First-principles data

Sr2HfNbO6 in P4/mmm | r2SCAN | maximum spin moment within an atomic sphere: 0.30 Bohr magnetons
Sc2MnIr5B2 in P4/mbm | r2SCAN | maximum spin moment within an atomic sphere: 3.75 Bohr magnetons | average spin splitting in the highest 1 eV of occupied states: 0.016 eV | mean spin-splitting energy over the first 1 eV of the unoccupied bands: 0.018 eV | largest transport spin polarization: 0.0 % | energy by which the best altermagnetic configuration is favored over the best non-altermagnetic one: 3.2 meV per magnetic atom